DFT results

We ran r²SCAN ΔSCF on r²SCAN+rVV10 geometries on a surface O atom (bonded to 2 Si; 1.9 Å below the surface's top heavy atom; one of 12 alike) of hydroxylated α-cristobalite SiO2(101) (single silanols, 4.9 OH/nm²) (remark: its lab check passed, but had no case like this) and found that its core-level O 1s binding energy (from the vacuum level, calibrated to one measured line) is 538.04 eV, its core-level O 1s binding-energy shift (relative to the substrate's own line) is 0.07 eV, its initial-state part of the O 1s shift (relative to the substrate's own line) is -0.04 eV and its final-state (screening) part of the O 1s shift (relative to the substrate's own line) is 0.11 eV.